First-principles data

Crystal & Space group & Method & MLIP-relaxed volume [Å³ per atom] & MLIP formation energy (MLIP-relaxed structures) [eV atom⁻¹] & ΔE_MLIP vs. competing phases (all phases MLIP-relaxed) [meV atom⁻¹] \\
\hline
TiBe₃P & P4/nmm, no. 129 & the learned potential PET-MAD, at its own relaxed structure and not DFT's & 10.47 & -0.405 & 136 \\
PaRhAs & P6₃/mmc, no. 194 & the learned potential PET-MAD, at its own relaxed structure and not DFT's & 18.85 & -1.228 & -13 \\
Ti₂MoTc & Fm-3m, no. 225 & the learned potential PET-MAD, at its own relaxed structure and not DFT's & 15.37 & -0.278 & 109 \\
KBa₂CuThSe₅ & Cm, no. 8 & the learned potential PET-MAD, at its own relaxed structure and not DFT's & 30.52 & -1.822 & 93 \\
YPaN₃ & P2₁/c, no. 14 & the learned potential PET-MAD, at its own relaxed structure and not DFT's & 13.86 & -1.803 & 134 \\
Tl₆ThI₁₀ & P-1, no. 2 & the learned potential PET-MAD, at its own relaxed structure and not DFT's & 48.96 & -0.950 & 35 \\
Mn2TiTcO6 & R3 & the learned potential PET-OMATPES, at its own relaxed structure and not DFT's & 11.01 & -2.293 & 17 \\
Hf2NF2 & P-3m1 & the learned potential PET-MAD, at its own relaxed structure and not DFT's & 13.37 & -2.540 & 291 \\
SrPt₃Sb₂ & P6/mmm, no. 191 & the learned potential PET-MAD, at its own relaxed structure and not DFT's & 21.69 & -0.567 & 178 \\
TlMn₂F₆ & R3, no. 146 & the learned potential PET-OMATPES, at its own relaxed structure and not DFT's & 15.05 & -2.663 & 67 \\
Rh3Be4 & R-3 & the learned potential PET-MAD, at its own relaxed structure and not DFT's & 10.29 & -0.615 & -8 \\
Ta₂NSe₂ & P-3m1, no. 164 & the learned potential PET-MAD, at its own relaxed structure and not DFT's & 17.92 & -1.023 & 61 \\